Computed values

formula & space group & case & theory & remark & result \\
\hline
AlMo4GeC2 & P-6m2, #187 & - & r2SCAN & - & density of states N(E) averaged over approximately EF ± 0.4 eV 0.566 states/eV per atom \\
Al3Au2RhZrHf2 & Amm2, #38 & Ti substituting for Zr (Ti_Zr), 1/4 substitution & HSE06 & - & density of states N(E) averaged over approximately EF ± 0.4 eV 0.382 states/eV per atom \\
La-Pd-Al compound LaPd2Al2 & P4/nmm, #129 & - & rev-vdW-DF2 & - & density of states N(E) averaged over approximately EF ± 0.4 eV 0.716 states/eV per atom \\
Mn-Fe-Co-Ni compound MnFeCo3Ni3 & Pmmm, #47 & vanadium substituting for Mn, 1/4 substitution & PBEsol & doubtful & density of states N(E) averaged over approximately EF ± 0.4 eV 1.147 states/eV per atom; near-EF spin polarization -7.39 %; total spin magnetic moment of the cell 37.63 μ_B; maximum atom-resolved spin moment 2.741 μ_B \\
LuCuAl & P31m & neutral Al-on-Cu antisite (6-fold site), 27-atom cell & r2SCAN & - & density of states N(E) averaged over approximately EF ± 0.4 eV 0.390 states/eV per atom \\
Ba-Zn-Al compound Ba2ZnAl2 & C2/m, #12 & - & r2SCAN+SOC & - & density of states N(E) averaged over approximately EF ± 0.4 eV 0.706 states/eV per atom \\
hafnium titanium molybdenum nitride (Hf2TiMoN2) & Amm2, #38 & S substituting for N (S_N) (next to 4 Hf, 1 Mo and 1 Ti), 1/8 substitution & HISS & - & density of states N(E) averaged over approximately EF ± 0.4 eV 0.366 states/eV per atom \\
L12 TiPt3 & Pm-3m & Ba substituting for Ti, 1 in 8 & LDA+U & doubtful & density of states N(E) averaged over approximately EF ± 0.4 eV 0.471 states/eV per atom \\
titanium vanadium oxide (TiVO3) & R32, #155 & neutral Ti antisite on the vanadium site (Ti_V), 40-atom supercell & MS0 & not the ground state & density of states N(E) averaged over approximately EF ± 0.4 eV 0.176 states/eV per atom; near-EF spin polarization -54.17 %; total spin magnetic moment of the cell 13 μ_B; maximum atom-resolved spin moment 2.179 μ_B \\
Ti6Sn2O & P-3m1 & neutral Sn interstitial, 27-atom cell & HSEsol & - & density of states N(E) averaged over approximately EF ± 0.4 eV 0.548 states/eV per atom \\
MgY2Rh & P4/mmm & - & optPBE-vdW & - & density of states N(E) averaged over approximately EF ± 0.4 eV 0.799 states/eV per atom \\
La2ZrRh4Sb3 & P-4m2 & - & r2SCAN+rVV10 & - & density of states N(E) averaged over approximately EF ± 0.4 eV 0.692 states/eV per atom \\
Sr-Pt-Zn compound Sr3Pt8Zn & Cm, #8 & neutral vacancy on the Pt sublattice (V_Pt) (site 2 of 4), 36-atom supercell & rev-vdW-DF2 & - & density of states N(E) averaged over approximately EF ± 0.4 eV 0.510 states/eV per atom \\
Fe-Co-Pt-Ni compound Fe2CoPt5Ni4 & P1, #1 & - & HSE06 & - & density of states N(E) averaged over approximately EF ± 0.4 eV 0.314 states/eV per atom; near-EF spin polarization -27.22 %; maximum atom-resolved spin moment 3.612 μ_B \\
Ti-Ir-Zn compound Ti3Ir2Zn3 & P-62m, #189 & neutral Zn self-interstitial (Zn_i), 24-atom supercell & HSE06 & - & density of states N(E) averaged over approximately EF ± 0.4 eV 0.420 states/eV per atom \\
body-centered cubic V & - & substitutional Co (Co_V), doped with 6.25% cobalt & HISS & - & density of states N(E) averaged over approximately EF ± 0.4 eV 1.018 states/eV per atom \\